Relaxed structures from a DFT study of SiCl4 adsorbed on Si-terminated CoSi2(111) precovered with 1.8 PF3 per nm²

They can include metastable forms and reference structures, such as a clean host or a free molecule. Learned potentials proposed many of the starting structures, and made any amorphous part.

A slab (Cl4Co36F6P2Si73), relaxed in rev-vdW-DF2 with the first 54 atoms held:
121
Lattice="11.3475 0 0 -5.6737 9.8272 0 0 0 30" pbc="T T F"
Si 0 2.184 6
Si 3.783 2.184 6
Si 7.565 2.184 6
Si -1.891 5.46 6
Si 1.891 5.46 6
Si 5.674 5.46 6
Si -3.782 8.735 6
Si 0 8.735 6
Si 3.783 8.735 6
Co 1.891 1.092 6.772
Co 5.674 1.092 6.772
Co 9.456 1.092 6.772
Co 0 4.368 6.772
Co 3.783 4.368 6.772
Co 7.565 4.368 6.772
Co -1.891 7.643 6.772
Co 1.891 7.643 6.772
Co 5.674 7.643 6.772
Si 0 0 7.544
Si 3.783 0 7.544
Si 7.565 0 7.544
Si -1.891 3.276 7.544
Si 1.891 3.276 7.544
Si 5.674 3.276 7.544
Si -3.783 6.552 7.544
Si 0 6.552 7.544
Si 3.783 6.552 7.544
Si 1.891 1.092 9.088
Si 5.674 1.092 9.088
Si 9.456 1.092 9.088
Si 0 4.368 9.088
Si 3.783 4.368 9.088
Si 7.565 4.368 9.088
Si -1.891 7.643 9.088
Si 1.891 7.643 9.088
Si 5.674 7.643 9.088
Co 0 0 9.861
Co 3.783 0 9.861
Co 7.565 0 9.861
Co -1.891 3.276 9.861
Co 1.891 3.276 9.861
Co 5.674 3.276 9.861
Co -3.783 6.552 9.861
Co 0 6.552 9.861
Co 3.783 6.552 9.861
Si 0 2.184 10.633
Si 3.783 2.184 10.633
Si 7.565 2.184 10.633
Si -1.891 5.46 10.633
Si 1.891 5.46 10.633
Si 5.674 5.46 10.633
Si -3.782 8.735 10.633
Si 0 8.735 10.633
Si 3.783 8.735 10.633
Si 0.014 0.018 12.187
Si 1.923 3.257 12.186
Si 5.686 3.267 12.174
Si 9.449 3.258 12.186
Si -3.749 6.532 12.188
Si 3.774 6.53 12.187
Si 0.012 6.566 12.186
Si -1.878 9.821 12.174
Si 1.905 9.819 12.173
Co 5.687 5.45 12.915
Co -3.768 8.729 12.915
Co 3.795 8.728 12.915
Co 0.011 2.211 12.963
Co 3.819 2.163 12.963
Co 7.551 2.161 12.963
Co -1.852 5.437 12.962
Co 1.874 5.436 12.963
Co 0.012 8.759 12.963
Si 1.901 1.087 13.696
Si 9.464 1.086 13.695
Si 3.791 4.362 13.696
Si 7.572 4.361 13.694
Si -1.882 7.64 13.694
Si 1.9 7.64 13.694
Si 5.682 7.638 13.674
Si 5.679 1.089 13.762
Si 0.007 4.364 13.789
Si 5.675 5.484 15.204
Si -3.804 8.722 15.204
Si 3.805 8.722 15.204
Si -0.001 2.207 15.277
Si 3.834 2.154 15.265
Si 7.513 2.154 15.266
Si -1.87 5.447 15.275
Si 1.871 5.448 15.276
Si -0.001 8.795 15.266
Co 1.89 1.093 15.993
Co 9.454 1.093 15.992
Co 3.781 4.367 15.993
Co 7.565 4.367 15.991
Co -1.891 7.643 15.992
Co 1.889 7.645 15.991
Co 5.673 7.644 15.986
Co 5.671 1.093 16.397
Co -0.002 4.368 16.4
Si 9.362 3.223 16.649
Si -0.001 6.659 16.649
Si 1.979 3.225 16.65
Si 5.672 3.395 16.671
Si 3.788 6.559 16.666
Si 7.553 6.558 16.666
Si -1.996 9.769 16.672
Si 1.99 9.77 16.673
Si 5.67 9.818 16.666
P 5.668 1.096 18.464
P -0.008 4.372 18.469
F 4.482 1.776 19.264
F 6.85 1.782 19.264
F -0.008 3.004 19.264
F -1.195 5.056 19.262
F 1.176 5.058 19.264
F -0.003 9.556 19.265
Cl 5.794 5.682 19.911
Cl 3.993 8.485 19.928
Cl -4.025 8.643 19.917
Si 5.705 7.601 20.597
Cl 5.713 7.591 22.63

A slab (Cl4Co36F6P2Si73), relaxed in rev-vdW-DF2 with the first 54 atoms held:
121
Lattice="11.3475 0 0 -5.6737 9.8272 0 0 0 30" pbc="T T F"
Si 0 2.184 6
Si 3.783 2.184 6
Si 7.565 2.184 6
Si -1.891 5.46 6
Si 1.891 5.46 6
Si 5.674 5.46 6
Si -3.782 8.735 6
Si 0 8.735 6
Si 3.783 8.735 6
Co 1.891 1.092 6.772
Co 5.674 1.092 6.772
Co 9.456 1.092 6.772
Co 0 4.368 6.772
Co 3.783 4.368 6.772
Co 7.565 4.368 6.772
Co -1.891 7.643 6.772
Co 1.891 7.643 6.772
Co 5.674 7.643 6.772
Si 0 0 7.544
Si 3.783 0 7.544
Si 7.565 0 7.544
Si -1.891 3.276 7.544
Si 1.891 3.276 7.544
Si 5.674 3.276 7.544
Si -3.783 6.552 7.544
Si 0 6.552 7.544
Si 3.783 6.552 7.544
Si 1.891 1.092 9.088
Si 5.674 1.092 9.088
Si 9.456 1.092 9.088
Si 0 4.368 9.088
Si 3.783 4.368 9.088
Si 7.565 4.368 9.088
Si -1.891 7.643 9.088
Si 1.891 7.643 9.088
Si 5.674 7.643 9.088
Co 0 0 9.861
Co 3.783 0 9.861
Co 7.565 0 9.861
Co -1.891 3.276 9.861
Co 1.891 3.276 9.861
Co 5.674 3.276 9.861
Co -3.783 6.552 9.861
Co 0 6.552 9.861
Co 3.783 6.552 9.861
Si 0 2.184 10.633
Si 3.783 2.184 10.633
Si 7.565 2.184 10.633
Si -1.891 5.46 10.633
Si 1.891 5.46 10.633
Si 5.674 5.46 10.633
Si -3.782 8.735 10.633
Si 0 8.735 10.633
Si 3.783 8.735 10.633
Si 0.014 0.018 12.187
Si 1.923 3.258 12.186
Si 5.685 3.267 12.174
Si 9.449 3.258 12.186
Si -3.749 6.532 12.188
Si 3.774 6.53 12.187
Si 0.012 6.566 12.186
Si -1.878 9.822 12.174
Si 1.905 9.819 12.173
Co 5.686 5.45 12.915
Co -3.768 8.729 12.915
Co 3.795 8.728 12.915
Co 0.011 2.211 12.963
Co 3.819 2.163 12.962
Co 7.55 2.161 12.963
Co -1.852 5.437 12.963
Co 1.873 5.436 12.963
Co 0.012 8.759 12.963
Si 1.901 1.087 13.696
Si 9.464 1.086 13.694
Si 3.791 4.362 13.696
Si 7.572 4.362 13.694
Si -1.883 7.641 13.694
Si 1.9 7.64 13.694
Si 5.682 7.639 13.674
Si 5.679 1.089 13.762
Si 0.006 4.364 13.789
Si 5.674 5.485 15.205
Si -3.804 8.723 15.205
Si 3.805 8.723 15.204
Si -0.001 2.207 15.276
Si 3.834 2.154 15.265
Si 7.512 2.154 15.266
Si -1.87 5.447 15.275
Si 1.871 5.449 15.276
Si -0.001 8.796 15.266
Co 1.89 1.093 15.993
Co 9.453 1.094 15.991
Co 3.781 4.368 15.993
Co 7.564 4.368 15.992
Co -1.892 7.644 15.992
Co 1.888 7.645 15.991
Co 5.672 7.644 15.986
Co 5.671 1.094 16.397
Co -0.002 4.369 16.4
Si 1.979 3.225 16.65
Si 9.361 3.223 16.649
Si -0.002 6.66 16.649
Si 5.671 3.396 16.672
Si 3.788 6.559 16.666
Si 7.553 6.559 16.666
Si -1.996 9.769 16.672
Si 1.99 9.77 16.672
Si 5.67 9.819 16.666
P 5.668 1.095 18.464
P -0.008 4.372 18.469
F 4.483 1.778 19.265
F 6.851 1.78 19.264
F -0.008 3.004 19.264
F -1.194 5.057 19.262
F 1.176 5.057 19.264
F -0.005 9.555 19.264
Cl 5.708 5.713 19.918
Cl -4.004 8.616 19.918
Cl 4.011 8.581 19.922
Si 5.688 7.636 20.598
Cl 5.691 7.634 22.63

A slab (Cl4Co36F6P2Si73), relaxed in rev-vdW-DF2 with the first 54 atoms held:
121
Lattice="11.3475 0 0 -5.6737 9.8272 0 0 0 30" pbc="T T F"
Si 0 2.184 6
Si 3.783 2.184 6
Si 7.565 2.184 6
Si -1.891 5.46 6
Si 1.891 5.46 6
Si 5.674 5.46 6
Si -3.782 8.735 6
Si 0 8.735 6
Si 3.783 8.735 6
Co 1.891 1.092 6.772
Co 5.674 1.092 6.772
Co 9.456 1.092 6.772
Co 0 4.368 6.772
Co 3.783 4.368 6.772
Co 7.565 4.368 6.772
Co -1.891 7.643 6.772
Co 1.891 7.643 6.772
Co 5.674 7.643 6.772
Si 0 0 7.544
Si 3.783 0 7.544
Si 7.565 0 7.544
Si -1.891 3.276 7.544
Si 1.891 3.276 7.544
Si 5.674 3.276 7.544
Si -3.783 6.552 7.544
Si 0 6.552 7.544
Si 3.783 6.552 7.544
Si 1.891 1.092 9.088
Si 5.674 1.092 9.088
Si 9.456 1.092 9.088
Si 0 4.368 9.088
Si 3.783 4.368 9.088
Si 7.565 4.368 9.088
Si -1.891 7.643 9.088
Si 1.891 7.643 9.088
Si 5.674 7.643 9.088
Co 0 0 9.861
Co 3.783 0 9.861
Co 7.565 0 9.861
Co -1.891 3.276 9.861
Co 1.891 3.276 9.861
Co 5.674 3.276 9.861
Co -3.783 6.552 9.861
Co 0 6.552 9.861
Co 3.783 6.552 9.861
Si 0 2.184 10.633
Si 3.783 2.184 10.633
Si 7.565 2.184 10.633
Si -1.891 5.46 10.633
Si 1.891 5.46 10.633
Si 5.674 5.46 10.633
Si -3.782 8.735 10.633
Si 0 8.735 10.633
Si 3.783 8.735 10.633
Si -1.858 3.256 12.188
Si 1.903 3.29 12.186
Si 5.665 3.254 12.187
Si 0.014 6.546 12.174
Si 3.796 6.543 12.173
Si -3.769 6.569 12.187
Si -1.86 9.809 12.186
Si 1.903 9.818 12.174
Si 5.667 9.809 12.186
Co 7.578 2.174 12.915
Co -1.877 5.453 12.915
Co 5.686 5.452 12.915
Co 0.039 2.161 12.962
Co 3.765 2.16 12.963
Co 1.904 5.483 12.963
Co 0.036 8.714 12.962
Co 3.768 8.712 12.963
Co -3.771 8.762 12.963
Si 5.682 1.086 13.696
Si 9.463 1.085 13.694
Si 0.009 4.365 13.694
Si 3.791 4.364 13.694
Si 7.574 4.363 13.674
Si -1.882 7.638 13.696
Si 5.681 7.637 13.695
Si 1.898 1.088 13.789
Si 1.897 7.64 13.762
Si 7.566 2.208 15.204
Si -1.913 5.446 15.205
Si 5.696 5.446 15.204
Si 0.022 2.171 15.275
Si 3.762 2.173 15.276
Si 1.891 5.519 15.266
Si 0.052 8.705 15.265
Si 3.73 8.705 15.266
Si -3.783 8.758 15.277
Co 5.672 1.092 15.993
Co 9.456 1.091 15.991
Co 0 4.368 15.992
Co 3.78 4.369 15.991
Co 7.564 4.368 15.986
Co -1.892 7.644 15.993
Co 5.671 7.644 15.991
Co 1.89 1.093 16.4
Co 1.889 7.645 16.397
Si 1.89 3.384 16.649
Si -1.803 9.776 16.65
Si 5.579 9.774 16.649
Si 7.563 0.12 16.671
Si 5.679 3.283 16.666
Si 9.444 3.282 16.666
Si -0.105 6.493 16.672
Si 3.881 6.494 16.673
Si 7.561 6.543 16.666
P 1.883 1.097 18.469
P 1.885 7.647 18.464
F 0.697 1.781 19.262
F 3.068 1.782 19.264
F 1.887 6.28 19.265
F 0.701 8.33 19.264
F 3.069 8.332 19.264
F -3.79 9.556 19.264
Cl 7.627 2.412 19.913
Cl -2.12 5.334 19.919
Cl 5.896 5.26 19.925
Si 7.585 4.333 20.597
Cl 7.588 4.326 22.63

A slab (Cl4Co36F6P2Si73), relaxed in rev-vdW-DF2 with the first 54 atoms held:
121
Lattice="11.3475 0 0 -5.6737 9.8272 0 0 0 30" pbc="T T F"
Si 0 2.184 6
Si 3.783 2.184 6
Si 7.565 2.184 6
Si -1.891 5.46 6
Si 1.891 5.46 6
Si 5.674 5.46 6
Si -3.782 8.735 6
Si 0 8.735 6
Si 3.783 8.735 6
Co 1.891 1.092 6.772
Co 5.674 1.092 6.772
Co 9.456 1.092 6.772
Co 0 4.368 6.772
Co 3.783 4.368 6.772
Co 7.565 4.368 6.772
Co -1.891 7.643 6.772
Co 1.891 7.643 6.772
Co 5.674 7.643 6.772
Si 0 0 7.544
Si 3.783 0 7.544
Si 7.565 0 7.544
Si -1.891 3.276 7.544
Si 1.891 3.276 7.544
Si 5.674 3.276 7.544
Si -3.783 6.552 7.544
Si 0 6.552 7.544
Si 3.783 6.552 7.544
Si 1.891 1.092 9.088
Si 5.674 1.092 9.088
Si 9.456 1.092 9.088
Si 0 4.368 9.088
Si 3.783 4.368 9.088
Si 7.565 4.368 9.088
Si -1.891 7.643 9.088
Si 1.891 7.643 9.088
Si 5.674 7.643 9.088
Co 0 0 9.861
Co 3.783 0 9.861
Co 7.565 0 9.861
Co -1.891 3.276 9.861
Co 1.891 3.276 9.861
Co 5.674 3.276 9.861
Co -3.783 6.552 9.861
Co 0 6.552 9.861
Co 3.783 6.552 9.861
Si 0 2.184 10.633
Si 3.783 2.184 10.633
Si 7.565 2.184 10.633
Si -1.891 5.46 10.633
Si 1.891 5.46 10.633
Si 5.674 5.46 10.633
Si -3.782 8.735 10.633
Si 0 8.735 10.633
Si 3.783 8.735 10.633
Si -1.859 3.257 12.188
Si 1.902 3.291 12.186
Si 5.665 3.255 12.187
Si 0.013 6.546 12.174
Si 3.795 6.544 12.173
Si -3.769 6.57 12.187
Si -1.86 9.809 12.186
Si 1.902 9.818 12.174
Si 5.666 9.81 12.186
Co 7.577 2.174 12.915
Co -1.877 5.453 12.915
Co 5.686 5.453 12.915
Co 0.039 2.161 12.963
Co 3.764 2.16 12.963
Co 1.903 5.484 12.963
Co 0.036 8.714 12.962
Co 3.767 8.713 12.963
Co -3.772 8.762 12.963
Si 5.682 1.086 13.695
Si 9.463 1.086 13.695
Si 0.008 4.365 13.695
Si 3.791 4.364 13.694
Si 7.573 4.363 13.674
Si -1.882 7.639 13.696
Si 5.681 7.638 13.694
Si 1.897 1.088 13.789
Si 1.896 7.64 13.762
Si 7.565 2.209 15.205
Si -1.914 5.447 15.205
Si 5.695 5.447 15.204
Si 0.021 2.172 15.275
Si 3.761 2.173 15.276
Si 1.889 5.52 15.266
Si 0.051 8.705 15.265
Si 3.729 8.706 15.266
Si -3.784 8.759 15.276
Co 5.671 1.092 15.992
Co 9.455 1.092 15.992
Co -0.001 4.368 15.992
Co 3.779 4.369 15.99
Co 7.563 4.368 15.986
Co -1.893 7.645 15.993
Co 5.67 7.645 15.991
Co 1.889 1.093 16.4
Co 1.888 7.645 16.397
Si 1.889 3.384 16.649
Si -1.804 9.777 16.65
Si 5.578 9.775 16.649
Si 7.562 0.12 16.671
Si 5.678 3.283 16.665
Si 9.443 3.283 16.667
Si -0.106 6.494 16.672
Si 3.88 6.494 16.672
Si 7.56 6.543 16.666
P 1.883 1.097 18.469
P 1.885 7.647 18.464
F 0.698 1.781 19.263
F 3.069 1.782 19.263
F 1.887 6.279 19.264
F 0.702 8.329 19.265
F 3.07 8.331 19.264
F -3.79 9.556 19.264
Cl 7.557 2.432 19.915
Cl -2.173 5.346 19.929
Cl 5.842 5.289 19.913
Si 7.521 4.354 20.597
Cl 7.51 4.349 22.63

A slab (Cl4Co36F6P2Si73), relaxed in rev-vdW-DF2 with the first 54 atoms held:
121
Lattice="11.3475 0 0 -5.6737 9.8272 0 0 0 30" pbc="T T F"
Si 0 2.184 6
Si 3.783 2.184 6
Si 7.565 2.184 6
Si -1.891 5.46 6
Si 1.891 5.46 6
Si 5.674 5.46 6
Si -3.782 8.735 6
Si 0 8.735 6
Si 3.783 8.735 6
Co 1.891 1.092 6.772
Co 5.674 1.092 6.772
Co 9.456 1.092 6.772
Co 0 4.368 6.772
Co 3.783 4.368 6.772
Co 7.565 4.368 6.772
Co -1.891 7.643 6.772
Co 1.891 7.643 6.772
Co 5.674 7.643 6.772
Si 0 0 7.544
Si 3.783 0 7.544
Si 7.565 0 7.544
Si -1.891 3.276 7.544
Si 1.891 3.276 7.544
Si 5.674 3.276 7.544
Si -3.783 6.552 7.544
Si 0 6.552 7.544
Si 3.783 6.552 7.544
Si 1.891 1.092 9.088
Si 5.674 1.092 9.088
Si 9.456 1.092 9.088
Si 0 4.368 9.088
Si 3.783 4.368 9.088
Si 7.565 4.368 9.088
Si -1.891 7.643 9.088
Si 1.891 7.643 9.088
Si 5.674 7.643 9.088
Co 0 0 9.861
Co 3.783 0 9.861
Co 7.565 0 9.861
Co -1.891 3.276 9.861
Co 1.891 3.276 9.861
Co 5.674 3.276 9.861
Co -3.783 6.552 9.861
Co 0 6.552 9.861
Co 3.783 6.552 9.861
Si 0 2.184 10.633
Si 3.783 2.184 10.633
Si 7.565 2.184 10.633
Si -1.891 5.46 10.633
Si 1.891 5.46 10.633
Si 5.674 5.46 10.633
Si -3.782 8.735 10.633
Si 0 8.735 10.633
Si 3.783 8.735 10.633
Si -1.858 3.257 12.188
Si 1.903 3.291 12.186
Si 5.665 3.255 12.187
Si 0.013 6.546 12.174
Si 3.796 6.544 12.173
Si -3.769 6.57 12.187
Si -1.86 9.809 12.186
Si 1.903 9.818 12.174
Si 5.667 9.81 12.186
Co 7.578 2.175 12.915
Co -1.877 5.454 12.915
Co 5.686 5.453 12.915
Co 0.039 2.161 12.962
Co 3.765 2.16 12.963
Co 1.903 5.484 12.963
Co 0.036 8.714 12.962
Co 3.768 8.713 12.963
Co -3.771 8.762 12.963
Si 5.682 1.086 13.696
Si 9.463 1.086 13.694
Si 0.009 4.365 13.694
Si 3.791 4.364 13.694
Si 7.573 4.363 13.674
Si -1.882 7.639 13.696
Si 5.681 7.638 13.695
Si 1.898 1.088 13.789
Si 1.897 7.64 13.762
Si 7.565 2.209 15.204
Si -1.913 5.447 15.204
Si 5.696 5.447 15.204
Si 0.021 2.172 15.275
Si 3.762 2.173 15.276
Si 1.89 5.52 15.266
Si 0.051 8.706 15.265
Si 3.73 8.706 15.266
Si -3.784 8.759 15.277
Co 5.672 1.092 15.993
Co 9.456 1.092 15.991
Co -0.001 4.368 15.992
Co 3.78 4.37 15.991
Co 7.564 4.368 15.986
Co -1.892 7.645 15.993
Co 5.671 7.645 15.991
Co 1.889 1.093 16.4
Co 1.889 7.645 16.398
Si 1.889 3.384 16.649
Si -1.804 9.777 16.65
Si 5.579 9.775 16.649
Si 7.562 0.12 16.671
Si 5.679 3.283 16.666
Si 9.444 3.283 16.666
Si -0.105 6.494 16.672
Si 3.881 6.495 16.673
Si 7.561 6.543 16.666
P 1.883 1.097 18.469
P 1.885 7.648 18.464
F 0.697 1.781 19.262
F 3.067 1.783 19.264
F 1.888 6.281 19.265
F 0.7 8.329 19.264
F 3.068 8.334 19.264
F -3.79 9.556 19.264
Cl 7.643 2.417 19.916
Cl 5.881 5.245 19.927
Cl -2.136 5.356 19.92
Si 7.58 4.338 20.599
Cl 7.585 4.332 22.632

A slab (Co36F6P2Si72), relaxed in rev-vdW-DF2 with the first 54 atoms held:
116
Lattice="11.3475 0 0 -5.6737 9.8272 0 0 0 30" pbc="T T F"
Si 0 2.184 6
Si 3.783 2.184 6
Si 7.565 2.184 6
Si -1.891 5.46 6
Si 1.891 5.46 6
Si 5.674 5.46 6
Si -3.782 8.735 6
Si 0 8.735 6
Si 3.783 8.735 6
Co 1.891 1.092 6.772
Co 5.674 1.092 6.772
Co 9.456 1.092 6.772
Co 0 4.368 6.772
Co 3.783 4.368 6.772
Co 7.565 4.368 6.772
Co -1.891 7.643 6.772
Co 1.891 7.643 6.772
Co 5.674 7.643 6.772
Si 0 0 7.544
Si 3.783 0 7.544
Si 7.565 0 7.544
Si -1.891 3.276 7.544
Si 1.891 3.276 7.544
Si 5.674 3.276 7.544
Si -3.783 6.552 7.544
Si 0 6.552 7.544
Si 3.783 6.552 7.544
Si 1.891 1.092 9.088
Si 5.674 1.092 9.088
Si 9.456 1.092 9.088
Si 0 4.368 9.088
Si 3.783 4.368 9.088
Si 7.565 4.368 9.088
Si -1.891 7.643 9.088
Si 1.891 7.643 9.088
Si 5.674 7.643 9.088
Co 0 0 9.861
Co 3.783 0 9.861
Co 7.565 0 9.861
Co -1.891 3.276 9.861
Co 1.891 3.276 9.861
Co 5.674 3.276 9.861
Co -3.783 6.552 9.861
Co 0 6.552 9.861
Co 3.783 6.552 9.861
Si 0 2.184 10.633
Si 3.783 2.184 10.633
Si 7.565 2.184 10.633
Si -1.891 5.46 10.633
Si 1.891 5.46 10.633
Si 5.674 5.46 10.633
Si -3.782 8.735 10.633
Si 0 8.735 10.633
Si 3.783 8.735 10.633
Si 0.014 0.018 12.187
Si 1.922 3.258 12.187
Si 5.685 3.268 12.175
Si 9.45 3.258 12.186
Si -3.75 6.533 12.188
Si 3.774 6.531 12.187
Si 0.012 6.566 12.186
Si -1.879 9.821 12.175
Si 1.906 9.819 12.174
Co 5.687 5.452 12.917
Co -3.769 8.728 12.917
Co 3.796 8.727 12.916
Co 0.012 2.21 12.963
Co 3.819 2.163 12.962
Co 7.551 2.161 12.963
Co -1.852 5.437 12.962
Co 1.874 5.436 12.963
Co 0.013 8.759 12.963
Si 1.901 1.087 13.696
Si 9.464 1.086 13.695
Si 3.792 4.362 13.696
Si 7.572 4.362 13.695
Si -1.883 7.641 13.695
Si 1.9 7.64 13.695
Si 5.682 7.639 13.681
Si 5.679 1.089 13.762
Si 0.007 4.364 13.79
Si 5.674 5.487 15.206
Si -3.805 8.722 15.206
Si 3.807 8.722 15.206
Si -0.001 2.206 15.276
Si 3.834 2.155 15.264
Si 7.513 2.155 15.265
Si -1.871 5.448 15.274
Si 1.872 5.449 15.276
Si -0.001 8.795 15.265
Co 1.89 1.093 15.993
Co 9.454 1.093 15.991
Co 3.781 4.368 15.993
Co 7.564 4.368 15.992
Co -1.892 7.644 15.992
Co 1.889 7.645 15.991
Co 5.673 7.644 16.001
Co 5.671 1.093 16.394
Co -0.002 4.369 16.396
Si 1.979 3.225 16.648
Si 9.362 3.224 16.646
Si -0.002 6.659 16.646
Si 5.671 3.395 16.669
Si 3.787 6.559 16.673
Si 7.554 6.558 16.674
Si -1.996 9.77 16.669
Si 1.989 9.771 16.669
Si 5.67 9.82 16.673
P 5.668 1.095 18.463
P -0.008 4.372 18.466
F 4.484 1.778 19.259
F 6.852 1.779 19.259
F -0.008 3.004 19.26
F -1.193 5.056 19.258
F 1.176 5.056 19.26
F -0.004 9.555 19.258
